DFT results

With BEEF-vdW, we obtain for hexagonal Sb2Te ((0001) plane strained biaxially by +3%, remaining dimensions unchanged) a minimum optical phonon frequency ω_min at the Γ point (imaginary modes negative) of 15.26 cm-1.
With PBEsol, we obtain for ordered Ba1.5Sr0.5ZnAsSb (space group Pm) a minimum optical phonon frequency ω_min at the Γ point (imaginary modes negative) of 36.22 cm-1.